Calculated properties

| Formula | Space group | System | Theory | Remark | Result |
|---|---|---|---|---|---|
| wurtzite aluminum nitride | P6_3mc, #186 | hafnium-lithium pair (Hf_{Al}–Li_{Al}), charge -1, atom: N with 2 Al at 1.83 Å, 1 Hf at 1.96 Å and 1 Li at 2.08 Å, 2.0 Å from the defect | PBEsol ΔSCF on r2SCAN geometries | such values missed their lab check | N 1s binding energy shift with respect to the pristine bulk -1.17 eV |
| clean (0001) surface of ruthenium | - | N atom (in C8H24N4Ta; bonded to 2 C and Ta, and to Ru of the surface; one of 3 alike) of the adsorbed product of the step Ta(NMe2)5 → Ta(NMe2)4* + NMe2*, adsorption density 0.99 nm⁻² | RPBE ΔSCF on r2SCAN+rVV10 geometries | not checked against measurements; the product may have lower forms | core-level N 1s binding-energy shift (relative to N bonded to 2 C and Ta in gaseous Ta(NMe2)5, a mean over 5 such atoms, after adding the adsorbate-free surface's work function) 1.09 eV |
| OH-terminated α-cristobalite SiO2(101) bearing 4.9 single Si–OH groups per square nanometer | - | N atom (in C8H24N4O3Ta; bonded to 2 C and Ta; accepting an H bond from O; N-C 1.46 Å, N-Ta 1.99 Å) of the adsorbed product of the step O-Ta(NMe2)4* + O3 → O-Ta(NMe2)3(NMeCH2-OOOH)* (earlier: Ta(NMe2)5 binds at O-H and loses NMe2 as HNMe2), adsorption density 0.61 nm⁻² | r2SCAN ΔSCF on r2SCAN+rVV10 geometries | not checked against measurements; the product may have lower forms | ΔBE(N 1s) referenced to N with 2 C neighbors and one Ta neighbor in gaseous Ta(NMe2)5, 5-atom average 1.21 eV; initial-state term of the N 1s BE shift, ref. N bonded to 2 C and Ta in gaseous Ta(NMe2)5 (average of 5 such atoms) 1.80 eV; final-state (screening) part of the N 1s shift relative to N bonded to 2 C and Ta in gaseous Ta(NMe2)5, a mean over 5 such atoms -0.59 eV |